Calculated properties

Formula  Space group  Case  Method  Remark  Energy of formation [eV/atom]
NbWSe4  No. 8  2D slab, 1 layer  DFT-LDA  doubtful: it includes the strain energy of another functional's geometry  -0.68